Computed values

Within r2SCAN, SmF3 (Pnma) is found to have an electrons per atom (filled shells, Sm 5d) of 0.9, a band centre from the valence band top (filled shells, Sm 5d) of -2.22 eV, an electrons per atom (filled shells, F 2p) of 5.6 and a band centre from the valence band top (filled shells, F 2p) of -1.34 eV.
Ag2F4Rb (#15) was studied in r2SCAN, where its electrons per atom (filled shells, Rb 4p) equals 6.0, its band centre from the valence band top (filled shells, Rb 4p) equals -8.99 eV, its electrons per atom (filled shells, Ag 4d) equals 9.6, its band centre from the valence band top (filled shells, Ag 4d) equals -2.49 eV, its electrons per atom (filled shells, F 2p) equals 5.7 and its band centre from the valence band top (filled shells, F 2p) equals -3.71 eV.
Within r²SCAN+rVV10, Cs2Se3Si (#12) is found to have an electrons per atom (filled shells, Cs 5p) of 6.0, a band centre from the valence band top (filled shells, Cs 5p) of -7.83 eV, an electrons per atom (filled shells, Si 3p) of 2.3, an electrons per atom (filled shells, Se 4p) of 4.8 and a band centre from the valence band top (filled shells, Se 4p) of -1.54 eV.
B4Dy4F2O11 (#15) was studied in r2SCAN, where its electrons per atom (filled shells, Dy 5d) equals 1.1, its band centre from the valence band top (filled shells, Dy 5d) equals -3.10 eV, its electrons per atom (filled shells, B 2p) equals 1.0, its band centre from the valence band top (filled shells, B 2p) equals -4.88 eV, its electrons per atom (filled shells, O 2p) equals 4.9 and its band centre from the valence band top (filled shells, O 2p) equals -2.66 eV.